Calculations on SiHCl3* dissociation into SiCl3* and H* on Si-terminated Mo3Si(110) with 5.9 preadsorbed I atoms per nm² (periodic surface cell of 1.35 square nanometres) with rev-vdW-DF2 (remark: the barrier may be too high, as the path starts above the reactants' lowest state; the layer rearranges into a higher form than its reference, and a lower one may exist) yield a Si-H separation at the saddle point for the dissociating bond of 1.63 Å, a transition-state imaginary-mode wavenumber with immobile slab atoms, sign dropped of 131 cm⁻¹, a total net Bader charge of the adsorbed species in the TS geometry of -0.22 e and an E_ZPE(TS) − E_ZPE(IS) of -0.06 eV.
With rev-vdW-DF2, we obtain for the reaction SiH3CH3* → SiH2CH3* + H* on Si-terminated TaSi2(10-12) precovered with 11.8 Si per nm² (1.53 nm² cell) a Si-H separation at the saddle point for the dissociating bond of 1.75 Å, a transition-state imaginary-mode wavenumber with immobile slab atoms, sign dropped of 366 cm⁻¹, a total net Bader charge of the adsorbed species in the TS geometry of -0.15 e and an E_ZPE(TS) − E_ZPE(IS) of -0.09 eV.